Simulation summary

According to r2SCAN+rVV10, a surface W atom (bonded to O and 10 W, and to O of the adsorbate; 1.2 Å below the adsorbate-free surface's top heavy atom) beside the adsorbed product of the step MeOH → OMe* + H* (MeOH dissociates at a bond to H) on 0.5 ML O(3-fold hollow)/W(110)-(2×1) (coverage 0.88 per nm²) (remark: the product may have lower forms) has a bonded W–O distance of 2.06 Å, a shortest W–W bond length of 2.65 Å, a longest W–W bond length of 3.16 Å and a substrate–adsorbate bond distance d(W–O) of 2.08 Å.